Hf3GeO8 [Cmmm] / r2SCAN (remark: doubtful) / conduction-band effective mass: 0.77 m0
Ti₂SiGeN₄O₂ [P1, #1], biaxially strained by +1% in the (001) plane, cell otherwise fixed / PBE (remark: doubtful) / conduction-band effective mass: 2.86 m0
CdF₂ [P4₂/mnm, #136], (001) plane strained biaxially by +2.4% / PBEsol / conduction-band effective mass: 0.43 m0; vs expt.: unstrained CdF2 (Fm-3m): electron mass 0.4 m_e
Ga₇AlN₈ [Cm, #8] / PBEsol / conduction-band effective mass: 0.19 m0
SrZrO₃ [Pm3̄m, #221], under 20 GPa / rev-vdW-DF2 / conduction-band effective mass: 0.44 m0
HfGeSi₂O₈ [I4̄m2, #119] / LAK / conduction-band effective mass: 0.42 m0
HfZr4O10 [R-3m], at 20 GPa / PBEsol / conduction-band effective mass: 0.73 m0
Ge₃SiO₈ [C2, #5], (010) plane strained biaxially by -1.6% / r2SCAN / conduction-band effective mass: 0.50 m0
HfZrO₄ [Pmmn, #59], (001) plane strained biaxially by -3% / revTPSS / conduction-band effective mass: 1.03 m0
Sr₂TiSnO₆ [P4/mmm, #123], strained +2.25% in shear between [001] and [100] / LDA (remark: doubtful) / conduction-band effective mass: 1.62 m0
KLaO₂ [R3̄m, #166] / PBE+D3 / conduction-band effective mass: 0.82 m0
Pb₂HgI₆ [P3m1, #156] / rev-vdW-DF2 / conduction-band effective mass: 0.79 m0
GaP, biaxially strained by +2.4% in the (001) plane, cell otherwise fixed / PBE / conduction-band effective mass: 0.08 m0; vs expt.: unstrained GaP (F-43m): electron mass 0.35 m_e (298 K)
Janus SnSSe [P3m1, #156], (0001) plane strained biaxially by -0.5% / LDA / conduction-band effective mass: 0.31 m0
GaAl₂P₃ [I4̄m2, #119], biaxially strained by +2% in the (100) plane, cell otherwise fixed / LDA (remark: doubtful) / conduction-band effective mass: 0.34 m0
LaLuO₂S [P3m1, #156] / PBE / conduction-band effective mass: 0.53 m0
Li₂NbAsO₆ [R3, #146] / PBEsol / conduction-band effective mass: 1.10 m0
Cd₅Zn₅S₂Te₈ [Cm, #8], (100) plane strained biaxially by +2% / LDA / conduction-band effective mass: 0.07 m0
PbCl₂ [P4₂/mnm, #136], at the lattice parameters of CaCl₂ / WC / conduction-band effective mass: 0.52 m0
ScGe₂SbTe₅ [P3m1, #156], uniaxially strained by +1% along [112̄0], zero transverse strain / LDA / conduction-band effective mass: 0.27 m0
HfZrSn₂O₈ [P2, #3] / r2SCAN / conduction-band effective mass: 0.42 m0
HfGeO₄ [Cmmm, #65] / LDA / conduction-band effective mass: 0.32 m0
α-ZrNBr / PBE+D3(BJ) (remark: doubtful) / conduction-band effective mass: 0.47 m0
Mg₄HfTiO₈ [P222₁, #17] / TPSS (remark: doubtful) / conduction-band effective mass: 4.95 m0